DFT results

Task: estimate the HSE03 result for the (100) surface of SrRhZn [P4/nmm] (11.2 Å film) (remark: doubtful: it includes the strain energy of another functional's geometry).
Answer: surface energy 0.86 J/m2